Simulation summary

When CdH8Mg3 (space group Cmmm) is calculated with PBE+D3(BJ), the hole mass (harmonic mean over directions) is 0.639 m_e. We ran rev-vdW-DF2 on CdHg10Te12Zn (space group P1) and found that its hole mass (harmonic mean over directions) is 0.586 m_e and its energy of mixing from CdHg5Te6 and ZnHg5Te6 in the P1 structure is 0.574 meV/atom. When BeS3SeZn3 (space group R3m) is calculated with DFT (PBEsol), the hole mass (harmonic mean over directions) is 0.375 m_e, the shear modulus (Hill average) is 35.79 GPa, the Young's modulus (Hill average) is 93.21 GPa, the elastic constant C11 is 129.7 GPa and the elastic constant C12 is 53.13 GPa. When MoNa4O8W (space group F-43m) is calculated with optB88-vdW, the hole mass (harmonic mean over directions) is 4.243 m_e. When Cl8HfZr (space group P2) is calculated with PBE+D3(BJ) (remark: doubtful), the hole mass (harmonic mean over directions) is 2.056 m_e. When Al4As5Ga (space group Imm2) is calculated with DFT (PBE), the hole mass (harmonic mean over directions) is 0.194 m_e. We ran rev-vdW-DF2 on TiAsCl (space group P3m1) and found that its hole mass (harmonic mean over directions) is 1.683 m_e. We ran DFT (PBE) on Ca4O12SSe3 (space group Pm) (remark: doubtful) and found that its hole mass (harmonic mean over directions) is 3.284 m_e.